DFT results

We ran DLPNO-CCSD(T)/CBS//B3LYP-D4 plus ωB97M-V/SMD solvation on H₃O⁺-promoted P–O hydrolysis of the PSG cluster model PO(OH)₂-OPO(OH)₂ in water (associative pathway, 3 additional explicit waters, etchant concentration 1 mol/L) (remark: this method missed its lab check; the change with temperature is unreliable; probably too high, as the hydronium must stay beside the bond) and found that its log10 k (Eyring, per bond, k in s⁻¹, 80 °C, 1 M etchant) is -1.5 and its log10 k (Eyring, per bond, k in s⁻¹, 160 °C, 1 M etchant) is -0.8.
When the cleavage of the Si–F bond in Si(SiH₃)₃–F (a cluster model of halogen-etched silicon) by H₃PO₄ in aqueous solution (associative pathway, 3 additional explicit waters, etchant concentration 1 mol/L) is calculated with LC-ωPBE-D3(BJ)/SMD//B3LYP-D4 (remark: this method missed its lab check; the change with temperature is unreliable), the log10 k (Eyring, per bond, k in s⁻¹, 80 °C, 1 M etchant) is 2.7 and the log10 k (Eyring, per bond, k in s⁻¹, 160 °C, 1 M etchant) is 2.6.
We ran ωB97M-V/C-PCM//B3LYP-D4 on the aqueous cleavage of the Ge-H bond of GeH(GeH3)2-H (a cluster model of germanium) by HF (1 further explicit water, etchant at 1 mol/L, direct path with no adduct) (remark: this method missed its lab check; the change with temperature is unreliable; ωB97M-V's barriers for Ge and SiGe are far above those from measured etch rates) and found that its log10 k (Eyring, per bond, k in s⁻¹, 80 °C, 1 M etchant) is -14.4.
When the aqueous cleavage of the Si-Si bond of SiH2(OH)-SiH2OH (a cluster model of silicon) by HF2⁻ (3 further explicit waters, etchant at 1 mol/L, associative path) is calculated with PBE0-D3(BJ)/SMD//B3LYP-D4 (remark: this method missed its lab check; the change with temperature is unreliable), the log10 k (Eyring, per bond, k in s⁻¹, 80 °C, 1 M etchant) is 1.1.
When the aqueous cleavage of the Si-O bond of Si(OH)3-OSi(OH)3 (a cluster model of SiO2) by F⁻ (3 further explicit waters, etchant at 1 mol/L, associative path) is calculated with DLPNO-CCSD(T)/CBS//B3LYP-D4 plus ωB97M-V/SMD solvation (remark: this method missed its lab check; the change with temperature is unreliable), the log10 k (Eyring, per bond, k in s⁻¹, 80 °C, 1 M etchant) is 3.1.
We ran PBE0-D3(BJ)/SMD//B3LYP-D4 on the aqueous cleavage of the Si-N bond of Si(NHSiH3)3-NH2 (a cluster model of silicon nitride) by HF with acetic acid (3 further explicit waters, etchant at 1 mol/L, its parts already together, associative path) (remark: this method missed its lab check; the change with temperature is unreliable; ωB97M-V's Si-N barriers are far below those from measured etch rates) and found that its log10 of the pseudo-first-order Eyring rate constant per bond in s⁻¹ at 80 °C and 1 mol/L preassociated etchant is 8.4.
When the aqueous cleavage of the Si-O bond of Si(OH)3-OSiH3 (a cluster model of SiO2) by water (no further explicit waters, etchant at 1 mol/L, associative path) is calculated with r2SCAN-D4/SMD//B3LYP-D4 (remark: this method missed its lab check; the change with temperature is unreliable), the per-bond log10 TST rate (rate in s⁻¹) in water alone at T = 80 °C is -7.8 and the per-bond log10 TST rate (rate in s⁻¹) in water alone at T = 160 °C is -5.0.
When the aqueous cleavage of the Ga-O bond of Ga(OH)2(H2O)-OSi(OH)3 (a cluster model of a silicate of Ga) by HCl (3 further explicit waters, etchant at 1 mol/L, its parts already together, a path on which the metal first binds the new group) is calculated with PBE0-D3(BJ)/SMD//B3LYP-D4 (remark: this method missed its lab check; the change with temperature is unreliable; the metal has fewer neighbors than in many solids, so may react far more easily than its film; the metal may hold too few waters; ωB97M-V's barriers on metals are below measured ones; forms with a further bridge, which can be much lower, were left out), the log10 of the pseudo-first-order Eyring rate constant per bond in s⁻¹ at 80 °C and 1 mol/L preassociated etchant is 7.8.
We ran PBE0-D3(BJ)/SMD//B3LYP-D4 on Si–N bond cleavage in Si(NHSiH₃)₃-NH₂ (a silicon nitride cluster model) by HF₂⁻ with NH₄⁺ in aqueous solution (1 M pre-complexed etchant, +3 explicit H2O, associative route) (remark: this method missed its lab check; the change with temperature is unreliable; ωB97M-V's Si-N barriers are far below those from measured etch rates) and found that its log10 of the pseudo-first-order Eyring rate constant per bond in s⁻¹ at 80 °C and 1 mol/L preassociated etchant is 6.0.
When Si–C bond cleavage in the SiC or SiCO cluster model Si(CH₂SiH₃)₂F-CH₂SiH₃ by F⁻ in aqueous solution (associative pathway, 3 additional explicit waters, etchant concentration 1 mol/L) is calculated with ωB97M-V/C-PCM//B3LYP-D4 (remark: this method missed its lab check; the change with temperature is unreliable), the log10 k (Eyring, per bond, k in s⁻¹, 80 °C, 1 M etchant) is -11.5.
We ran PBE0-D3(BJ)/SMD//B3LYP-D4 on the Ga-O bond-breaking reaction in wet etching of Ga silicate (cluster model [Ga(OH)₃-OSi(OH)₃]⁻) by aqueous H₃PO₄ (3 extra explicit H2O, [etchant] = 1 M, incoming ligand coordinates to the metal first) (remark: this method missed its lab check; the change with temperature is unreliable; the metal has fewer neighbors than in many solids, so may react far more easily than its film; the metal may hold too few waters; ωB97M-V's barriers on metals are below measured ones; forms with a further bridge, which can be much lower, were left out) and found that its log10 k (Eyring, per bond, k in s⁻¹, 80 °C, 1 M etchant) is 7.9 and its log10 k (Eyring, per bond, k in s⁻¹, 160 °C, 1 M etchant) is 8.9.
When the aqueous-phase reaction of HCl with Si(SiH₃)₂(OH)-SiH₃ (Si cluster model) that breaks the Si-Si bond (explicit solvation by 3 extra waters, 1 molar etchant in preassociated form, direct channel, not via an adduct) is calculated with PBE0-D3(BJ)/SMD//B3LYP-D4 (remark: this method missed its lab check; the change with temperature is unreliable), the log10 of the pseudo-first-order Eyring rate constant per bond in s⁻¹ at 80 °C and 1 mol/L preassociated etchant is -6.6.